Calculated properties

N12 predicts that SnPb$_3$Se$_2$Te$_2$ in R3m has a calculated E$_{gap}$ of 0.37 eV.

PBEsol predicts that Fe$_2$Co in I4/mmm (at 4 GPa) has a lowest zone-centre optic mode frequency (negative when imaginary) of 252.8 1/cm.

evGW0@PBEsol gives Rb$_4$Li$_2$BiSb in Amm2 (-1.5% uniaxial strain along [001]) a calculated smallest valence-to-conduction band gap at the same k-point of 1.388 eV.

WC gives HfTiNi$_3$W in R3m (remark: doubtful: it includes the strain energy of another functional's geometry) a HfTiNi$_4$–HfTiW$_4$ mixing energy (F-43m endmembers as reference) of 103.3 meV/atom.

LDA gives FeV in Pm-3m (remark: without LO-TO splitting) a highest-frequency Γ mode without LO–TO splitting of 195 1/cm.

r2SCAN predicts that HfNb2TiN2 in Pm has a mean density of states in a window of roughly ±0.2 eV centred on E$_F$ of 0.379 states/eV per atom, a direction-averaged Drude plasma frequency of 2.880 eV and a product of resistivity and electron mean free path, averaged over directions of 21.90 10⁻¹⁶ Ω m².

PBEsol predicts that AuCoS$_2$ in R-3m has an elastic Debye temperature θ$_D$ of 314.6 K.

PBEsol+DMFT gives Ni4AuGa3 in P4/mmm a maximum PM-phase persistent d-shell moment of 0.059 Bohr magnetons, a largest instantaneous d-electron local moment of 0.966 Bohr magnetons and a mass enhancement m*/m of 1.275.

r2SCAN gives CdHgMg5S7 in R3m a cell volume per atom of 23.5 Å³ per atom.

PBEsol gives Mg2CuAu4 in I4/mmm (remark: doubtful) a mean density of states in a window of roughly ±0.2 eV centred on E$_F$ of 0.327 states/eV per atom.

PBEsol gives Ti4O in Pm-3m (remark: without LO-TO splitting) a highest-frequency Γ mode without LO–TO splitting of 584 1/cm.

PBEsol gives CoTaO₃ in R3̄ a single-crystal elastic constant C44 of 42.99 GPa, a maximum atom-resolved spin moment of 1.891 Bohr magnetons, a ν (Hill average) of 0.389, a polycrystalline longitudinal elastic wave velocity v$_l$ of 4.896 km/s, a shear sound speed (polycrystalline) of 2.091 km/s and an elastic Debye temperature θ$_D$ of 319.0 K.

r2SCAN gives Rb$_2$CaClI$_3$ in Immm a ρ of 3.388 g/cm3, an average nearest-neighbour interatomic distance of 3.136 angstrom, a unit-cell parameter a of 5.323 angstrom, a lattice constant b of 6.087 angstrom, a lattice parameter c of 18.97 angstrom and a Rb–neighbour distance averaged over the 9 closest atoms of 3.958 angstrom.

r²SCAN+rVV10 predicts that Mg2Cu in P63/mmc has a mean density of states in a window of roughly ±0.2 eV centred on E$_F$ of 0.281 states/eV per atom.

LDA predicts that MgGeN$_2$ in Cm has a CBM effective mass of 0.22 m0.

PBEsol gives InGaAlN$_3$ in P3m1 a formation energy per atom of -0.59 eV per atom.